DFT results

Crystal	Case	Functional	Remark	Result
Si(100)-(2×1), with one H on each dimer atom, then modified (added HF: 2.5 per nm²)	recoil ejection of F from the surface, kick along the outward normal to the F atom, which has 1 F-Si bond to the surface and is outermost, 1.18 nm² cell at 0 K, one trajectory after a recoil of 5.077 eV	r2SCAN molecular dynamics	may be off, as the trajectory didn't conserve energy well	outgoing polar angle θ_out of F3Si at the point of escape 29 degrees; E∥ of F3Si as it clears the surface 0.07 eV; rovibrational kinetic energy of F3Si as it clears the surface 0.85 eV; slab kinetic energy at the moment of F3Si escape 0.24 eV; max. displacement in the slab as the F3Si group gets clear 0.48 angstrom
a-HfO2 with F (reconstructed)	recoil ejection of HfF from the surface, kick along the outward normal to the group HfF as a whole, which has 2 Hf-O and 3 Hf-F bonds to the surface and whose Hf lies 1.90 Å below the highest atom, 1.19 nm² cell at 0 K, one trajectory after a recoil of 17.19 eV	r2SCAN molecular dynamics	a learned potential made the glass	outgoing polar angle θ_out of HfF3O at the point of escape 16 degrees; E∥ of HfF3O as it clears the surface 0.14 eV; rovibrational kinetic energy of HfF3O as it clears the surface 1.81 eV; slab kinetic energy at the moment of HfF3O escape 1.64 eV; max. displacement in the slab as the HfF3O group gets clear 1.35 angstrom